According to r2SCAN, O_F in lithium tungsten fluoride (LiWF6) (Fm-3m, cubic) (sublattice concentration 1/24) (remark: doubtful: it includes the strain energy of another functional's geometry) has a substitution energy of -0.43 eV. According to N12, Zr_Sc in Sc-Mo-Ga compound Sc2MoGa5 (I4mm, tetragonal) (sublattice concentration 1/8) (remark: doubtful: it includes the strain energy of another functional's geometry) has a substitution energy of 0.15 eV.